First-principles data

Xe–Ta pair (neutral atoms, isolated), spin-polarized (unrestricted), lowest state found
functional: scalar-relativistic r²SCAN
number of unpaired electrons (nα − nβ) at r = 1 Å: 1
number of unpaired electrons (nα − nβ) at r = 1.1 Å: 1
number of unpaired electrons (nα − nβ) at r = 1.2 Å: 1
number of unpaired electrons (nα − nβ) at r = 1.3 Å: 1
number of unpaired electrons (nα − nβ) at r = 1.4 Å: 1
number of unpaired electrons (nα − nβ) at r = 1.5 Å: 3